## IrPdPt [P3m1], Ir-193 Moessbauer spectrometry
r2SCAN meta-GGA results
quadrupolar splitting for Ir: 0.56 mm/s
electric field gradient V$_{zz}$ at Ir: 3.60 ×10²¹ V/m²
Ir quadrupolar asymmetry parameter η$_Q$: 0.00

## SrMg$_2$Au$_4$ [I4/mmm], Au-197 Moessbauer spectrometry
r2SCAN meta-GGA results
quadrupolar splitting for Au: 1.77 mm/s
electric field gradient V$_{zz}$ at Au: 15.5 ×10²¹ V/m²
Au quadrupolar asymmetry parameter η$_Q$: 0.70

## Ca$_2$IrZn$_3$ [R-3m], Ir-193 Moessbauer spectrometry
r2SCAN meta-GGA results
quadrupolar splitting for Ir: -0.37 mm/s
electric field gradient V$_{zz}$ at Ir: -2.41 ×10²¹ V/m²
Ir quadrupolar asymmetry parameter η$_Q$: 0.00

## RhIrGe$_4$ [C2/c], Ir-193 Moessbauer spectrometry
r2SCAN meta-GGA results
quadrupolar splitting for Ir: 0.09 mm/s